DFT (PBEsol) gives the band of the bend of OH bonded to Si (the higher in wavenumber of 2 such; one mode per cell) at the reacting site after the step Mg-O-H* + Hf(NMe2)4 → Mg-O-Hf(NMe2)3* + HNMe2 (earlier: MgCp2 binds at O-H and loses Cp as CpH, then H2O replaces the grafted group's Cp with OH, releasing CpH) on (101) surface of α-cristobalite SiO₂ with 4.9 Q³ silanols/nm² (1.6 nm² supercell) (remark: not checked against measurements; the product may have lower forms; rough, from few k-points) a per-cell infrared absorption intensity summed over x and y in the surface plane of 38 km/mol.
hybrid DFT (HSE06) gives Sc on Ga's site next to a vacancy of N in wurtzite GaN [P63mc] (in its lowest form at each charge) (remark: the spin is unsure; a charge isn't stable at this strain; not checked against measurements) a formation enthalpy change of the defect in charge state -1 with +2% equibiaxial strain in the (001) plane, Fermi energy at the valence-band edge of -226 meV.
ωB97M-V/SMD//B3LYP-D4 predicts that the oxidation reaction between H₂O₂(aq) and the silicon-carbon bond of Si(OH)₂F-CH₃ (cluster representation of a low-permittivity organosilicate) (extra explicit H2O: 3, etchant: 1 mol/L, reaction type: multistep oxidation) (remark: this method missed its lab check) has a reactant complex (RC) electronic energy relative to infinitely separated reactants of -41.9 kJ/mol, an E_el(TS1) − E_el(separated reactants) for Si–O bond formation with H transfer of 12.0 kJ/mol, an adduct-intermediate electronic energy measured from the reactants at infinite separation of 9.0 kJ/mol and a relative electronic energy of the product complex (separated reactants set to zero) of -376.4 kJ/mol.
PBEsol on r2SCAN geometries gives substitutional phosphorus on an tantalum site in a-Cu₅₀Ta₅₀ (mean across local environments, one per site) (remark: not checked against measurements; a learned potential made the glass; only 1 site gave a value; sites were chosen for an easy hop of the host's atom) a barrier to jump into a neighbouring Ta vacancy of 1.06 eV.
r2SCAN+rVV10 gives the band of the torsion of OH bonded to Ga (one mode per cell) at the reacting site before the step O-H* + TiCl4 → O-TiCl3* + HCl on amorphous InGaZnO4 with 6.9 OH per nm² (1.2 nm² cell) (remark: such values missed their lab check in r2SCAN+rVV10; one small patch, and a learned potential made the glass) a harmonic wavenumber of 522 cm-1 and a harmonic freq. (deuterated, H → D) of 381 cm-1.
DFT (r2SCAN) gives the (N_As–Mg_Ga) defect complex in GaAs (charge -1, C3v symmetry, atom: the defect's Mg, with 1 N and 3 As as neighbours) a largest wavenumber from the one-atom partial Hessian (rest of the lattice frozen) of 307 cm-1, a second-highest vibrational wavenumber from the single-atom partial Hessian (all other atoms frozen) of 253 cm-1 and an Einstein-oscillator wavenumber ν̃_E for one atom vibrating along its axis of smallest force constant in an otherwise rigid lattice of 252 cm-1.
harmonic transition-state theory on rev-vdW-DF2 predicts that SiHCl₃(ads) → SiCl₃(ads) + H(ads) on NiSi₂(111) (Si termination, Si precoverage 15.6 nm⁻²) (1.15 nm² surface supercell) (remark: this method missed its lab check on clean surfaces' barriers; may be too fast, as any rise to the separated fragments isn't counted) has a log10 of the forward rate coefficient in s⁻¹ at 200 °C of 5.5, a log10 of the forward rate coefficient in s⁻¹ at 300 °C of 6.7, a log10 of the forward rate coefficient in s⁻¹ at 400 °C of 7.5 and a reactive sticking coefficient at 300 °C (log10) of -6.6.
r2SCAN molecular dynamics predicts that a primary knock-on molybdenum atom in MoS₂ (2H phase, S coordination 6, 150 atoms, 0 K, r2SCAN+rVV10 a and c, Miller-Bravais recoil direction [-1 0.5 0.5 0.29], 24° from the nearest bond, impact parameter 1.0 Å relative to the S atom 2.2 Å ahead, one trajectory, recoil energy 20.6 eV) has an E_pot(t = 6.56 fs) − E_pot(perfect crystal) of 2.29 eV, an E_pot(t = 10.36 fs) − E_pot(perfect crystal) of 5.18 eV, an E_pot(t = 14.64 fs) − E_pot(perfect crystal) of 7.62 eV, an E_pot(t = 21.34 fs) − E_pot(perfect crystal) of 7.56 eV, an E_pot(t = 30.1 fs) − E_pot(perfect crystal) of 8.58 eV and an E_pot(t = 46.75 fs) − E_pot(perfect crystal) of 12.35 eV.
HISS gives an O vacancy close to the o-Hf₀.₅Zr₀.₅O₂(100)/a-SiO₂ heterointerface (1.8 Å into the orthorhombic Hf0.5Zr0.5O2 from interface 1, total charge +2, reaction: H in the O vacancy + H on a nearby anion → the vacancy + H2) (remark: one path at one site in one model; may include a change elsewhere in the stack; the reactants have a lower arrangement; not checked against measurements) a forward activation energy of 0.40 eV.
optB86b-vdW on r2SCAN geometries gives Ga_N in WN [#221] (chemical potentials bounded by the elemental phases or spontaneous vacancy formation, competing compounds not considered) (remark: not checked against measurements) a dissolution energy of Ga from bulk Ga (W-rich) of 2.64 eV and a dissolution energy of Ga from bulk Ga (N-rich) of 3.72 eV.
RPBE-D3(0) on r2SCAN+rVV10 geometries gives one Cl atom on free-standing single-layer 1H-WSe₂ with an opposite-face Se divacancy of minimal separation (permeation TS) (remark: bonds of the sheet break open) a total magnetic moment of 1 Bohr magnetons.
HSE06 on r2SCAN geometries predicts that a Ga atom (bonded to 4 O; to 5 O without the defect; 2.22 Å from the defect) at interstitial H (charge -1; as H on metal; nearest metals In at 1.8 Å, Ga at 2.2 Å, Ga at 2.5 Å, Ga at 2.7 Å and In at 2.8 Å) in a-InGaZnO (In:Ga:Zn = 1:4:1) (remark: such values missed their lab check; a learned potential made the glass; usually not the lowest form at this charge; includes a lasting rearrangement of the glass) has a ⁷¹Ga C_Q of 17.1 MHz.
DD-RSH-CAM predicts that Si_O in rhombohedral YOF (remark: an unsure finite-size correction) has an emission FWHM at room temperature for hole capture in charge state +5 of 0.72 eV.
ωB97X-D3(BJ) gives the transition state of the gas-phase silylation IrCl(CO)3 + SiHCl3 → Ir(SiCl3)(CO)3 + HCl (singlet path, step 2 of 2) an interatomic distance R(Ir-Cl) for the bond cleaved during the reaction of 2.58 Å, an iridium-chlorine bond order from Mayer analysis for the bond that the reaction breaks of 0.36, an interatomic distance R(H-Si) for the bond cleaved during the reaction of 3.75 Å, a hydrogen-silicon bond order from Mayer analysis for the bond that the reaction breaks of 0.00, a r(Ir–Si) for the bond made in the reaction of 2.31 Å and a MBO(Ir–Si) for the bond formed during the reaction of 0.90.
DFT (r2SCAN) gives H interstitial in 3:1:2 (In:Hf:Zn) amorphous In-Hf-Zn oxide (sample mean) (remark: a learned potential made the glass; the activation energy is too high, to judge by measurements on In-Ga-Zn oxides) a macroscopic migration barrier, highest saddle on the easiest long-range path minus deepest-site energy, q = +1 of 1.31 eV.
r2SCAN + T-matrix and Boltzmann transport gives Al_Zn in ZnSe (1E20 defects/cc, defect charge +1, free-carrier scattering off) (remark: this method missed its lab check on dopants that give free carriers; the defect's scattering is probably a little low) an average inverse relaxation time for phonon-defect scattering at 0.5 THz (force-constant change ΔK only) of 0.0053 ns⁻¹, an average inverse relaxation time for phonon-defect scattering at 1 THz (force-constant change ΔK only) of 0.10 ns⁻¹, an average inverse relaxation time for phonon-defect scattering at 1.5 THz (force-constant change ΔK only) of 1.4 ns⁻¹, an average inverse relaxation time for phonon-defect scattering at 2 THz (force-constant change ΔK only) of 13 ns⁻¹ and an average inverse relaxation time for phonon-defect scattering at 3 THz (force-constant change ΔK only) of 40 ns⁻¹.